{"formula": "hydroxylated monoclinic ZrO2(-111) surface with a bridging OH density of 4.5 nm⁻²", "case": "reaction O-Zr(C5H5)(NMe2)2* → O-ZrH(C5H5)(NMe2)* + MeN=CH2 (β-hydride elimination; following O-H* + ZrCp(NMe2)3 → O-Zr(C5H5)(NMe2)2* + HNMe2; the grafted Zr is bonded to two O of the surface), 1.33 nm² cell", "xc": "r2SCAN+rVV10", "remark": "the saddle may be that of another motion", "zero-point correction to the activation barrier [eV]": -0.15}
{"formula": "hydroxylated monoclinic HfO2(-111), with 2.3 terminal OH and 2.3 bridging OH per nm²", "case": "reaction O-H* + O-Si(SiCl3)Cl2* → (O)2Si(SiCl3)Cl* + HCl (later ligand exchange; following O-H* + Si2Cl6 → O-Si(SiCl3)Cl2* + HCl; the grafted Si is bonded to one OH of the surface; SiCl3 = trichlorosilyl), 1.31 nm² cell", "xc": "r2SCAN+rVV10", "remark": "a surface group had already gained or lost an atom, unlike in the equation; the saddle covers only part of the step; the starting fragment isn't quite the equation's", "zero-point correction to the activation barrier [eV]": -0.14}
{"formula": "β-Si3N4(0001) with mixed NH2 (6.0 per nm²) and NH (6.0 per nm²) termination", "case": "reaction N-Zr(NEtMe)3* + NH3 → N-Zr(NH2)(NEtMe)2* + HNEtMe (co-reactant's ligand exchange; following N-H* + Zr(NEtMe)4 → N-Zr(NEtMe)3* + HNEtMe; the grafted Zr is bonded to one NH and one NH2 of the surface), 1.50 nm² cell", "xc": "r2SCAN+rVV10", "zero-point correction to the activation barrier (from the adsorbed state) [eV]": -0.15, "zero-point correction to the transition-state energy (relative to the separated reactants) [eV]": -0.06, "zero-point correction to the adsorption energy before reaction [eV]": 0.09, "zero-point correction to the reaction energy (from the separated reactants to the separated products) [eV]": 0.02}
{"formula": "Ta(110) at a terrace loading of 0.8 Br/nm²", "case": "etch step *TaBr + *Br → TaBr2(g) (the Ta is an adatom, and takes Br from the terrace), 1.23 nm² cell", "xc": "r2SCAN+rVV10", "zero-point correction to the activation barrier [eV]": -0.01}
{"formula": "bare Cu(111)", "case": "reaction Me* + H* → CH4 (ligand's removal by adsorbed hydrogen; following CH4 → Me* + H*), 0.88 nm² cell", "xc": "r2SCAN+rVV10", "zero-point correction to the activation barrier [eV]": -0.02, "zero-point correction to the reaction energy (to the separated products) [eV]": 0.11}
{"formula": "clean InAs(001)(2×4)-β2", "case": "reaction Al(CH3)3(g) → Al(CH3)2* + CH3* (dissociative adsorption; Al(CH3)2 goes to the As atom and CH3 to the In atom) at a threefold atom at the trench's edge and the dimer atom that it bears (bare In and bare As), 2.96 nm² cell", "xc": "r2SCAN+rVV10", "zero-point correction to the activation barrier (from the adsorbed state) [eV]": 0.00, "zero-point correction to the transition-state energy (relative to the separated reactants) [eV]": 0.05, "zero-point correction to the adsorption energy before reaction [eV]": 0.05, "zero-point correction to the reaction energy (from the separated reactants to the product) [eV]": 0.05}
{"formula": "(001)-(2×1) surface of Si, clean away from the reaction site", "case": "reaction SiHCl2* → SiCl2* + H* (decomposition of an adsorbed fragment; the group's H moves to a surface Si atom that is three or more bonds from its site, and its Si atom bonds to a surface Si atom that is two bonds from its site) at the two atoms of one dimer (Si-SiHCl2 and Si-H), 2.36 nm² cell", "xc": "r2SCAN+rVV10", "remark": "the reference surface relaxed to a lower form", "zero-point correction to the activation barrier [eV]": -0.08}
{"formula": "(001)-(2×1) surface of Ge, clean away from the reaction site", "case": "reaction PHC(CH3)3* → PC(CH3)3* + H* (decomposition of an adsorbed fragment; the group's H moves to a surface Ge atom that is three or more bonds from its site, and its P atom bonds to a surface Ge atom that is two bonds from its site) at the two atoms of one dimer (Ge-PHC(CH3)3 and Ge-H), 2.56 nm² cell", "xc": "r2SCAN+rVV10", "zero-point correction to the activation barrier [eV]": -0.10, "zero-point correction to the reaction energy [eV]": -0.03}
{"formula": "amorphous Si2N2O with surface concentrations [NH2] = 1.7 nm⁻², [OH] = 3.4 nm⁻² and [NH] = 3.4 nm⁻²", "case": "etch step (*NH)(*O)Si(OH)2 + H2O(g) → (*NH)Si(OH)3 + *OH (H2O breaking the Si-O back bond; once the site has reacted with 1 H2O), at the Si that starts bonded to O at 1.62, O at 1.63, O at 1.66 and N at 1.71 Å, whose 1.66 Å bond breaks, 1.18 nm² cell", "xc": "r2SCAN+rVV10", "remark": "one patch of a glass that a learned potential made; one site of one small amorphous model; the surface is metastable, as it has a lower form", "zero-point correction to the activation barrier (from the adsorbed state) [eV]": -0.07, "zero-point correction to the transition-state energy (relative to the separated reactants) [eV]": 0.02, "zero-point correction to the adsorption energy before reaction [eV]": 0.09}
{"formula": "bare GaP(110)", "case": "reaction GaCl3(g) → GaCl2* + Cl* (dissociative adsorption; GaCl2 goes to the P atom and Cl to the Ga atom) at two bonded surface atoms (bare Ga and bare P), 1.25 nm² cell", "xc": "r2SCAN+rVV10", "zero-point correction to the activation barrier (from the adsorbed state) [eV]": -0.01, "zero-point correction to the transition-state energy (relative to the separated reactants) [eV]": 0.02, "zero-point correction to the adsorption energy before reaction [eV]": 0.03, "zero-point correction to the reaction energy (from the separated reactants to the product) [eV]": 0.02}
{"formula": "bare TiN(100)", "case": "etch step CF4(g) → CF3 (on 2 Ti) + F (on 1 Ti) (CF4 breaking its C-F bond), 1.16 nm² cell", "xc": "r2SCAN+rVV10", "zero-point correction to the activation barrier (from the adsorbed state) [eV]": -0.08, "zero-point correction to the transition-state energy (relative to the separated reactants) [eV]": -0.07, "zero-point correction to the adsorption energy before reaction [eV]": 0.02, "zero-point correction to the reaction energy (from the separated reactants to the product) [eV]": -0.08}
{"formula": "clean GaSb (110)", "case": "reaction Te (adatom) + Sb (top layer) → Te (top layer) + Sb (adatom) (an adatom's exchange into the top layer), 1.58 nm² cell", "xc": "r2SCAN+rVV10", "zero-point correction to the activation barrier [eV]": -0.01}
{"formula": "bare RuO2(110) surface", "case": "etch step NF3(g) → F (on 1 Ru) + NF2 (on 1 Ru) (NF3 breaking its N-F bond), 1.18 nm² cell", "xc": "r2SCAN+rVV10", "remark": "r2SCAN+rVV10's magnetism here may be an artefact", "zero-point correction to the activation barrier (from the adsorbed state) [eV]": -0.04, "zero-point correction to the transition-state energy (relative to the separated reactants) [eV]": 0.02, "zero-point correction to the adsorption energy before reaction [eV]": 0.05, "zero-point correction to the reaction energy (from the separated reactants to the product) [eV]": 0.05}
{"formula": "OH-terminated anatase TiO2(001) with 4.7 terminal OH groups per nm²", "case": "reaction O-H* + O-Ti(NEt2)3* → (O)2Ti(NEt2)2* + HNEt2 (later ligand exchange; following O-H* + Ti(NEt2)4 → O-Ti(NEt2)3* + HNEt2; the grafted Ti is bonded to one O of the surface), 1.28 nm² cell", "xc": "r2SCAN+rVV10", "zero-point correction to the activation barrier (from an intermediate) [eV]": -0.02}
{"formula": "hydroxylated rutile SnO2 (110) surface with terminal and bridging OH densities of 4.7 and 4.7 nm⁻² respectively", "case": "reaction O-ZnMe* + H2O → O-Zn(OH)* + CH4 (co-reactant's ligand exchange; following O-H* + ZnMe2 → O-ZnMe* + CH4; the grafted Zn is bonded to one O and one OH of the surface), 1.29 nm² cell", "xc": "r2SCAN+rVV10", "remark": "sensitive to the slab's thickness", "zero-point correction to the activation barrier (from the adsorbed state) [eV]": -0.10, "zero-point correction to the transition-state energy (relative to the separated reactants) [eV]": 0.00, "zero-point correction to the adsorption energy before reaction [eV]": 0.10}
{"formula": "adsorbate-free Al(111)", "case": "etch step CH3F(g) → CH3 (on 1 Al) + F (on 1 Al) (CH3F breaking its C-F bond), 1.10 nm² cell", "xc": "r2SCAN+rVV10", "zero-point correction to the activation barrier (from the adsorbed state) [eV]": -0.10, "zero-point correction to the transition-state energy (relative to the separated reactants) [eV]": -0.07, "zero-point correction to the adsorption energy before reaction [eV]": 0.03, "zero-point correction to the reaction energy (from the separated reactants to the product) [eV]": -0.06}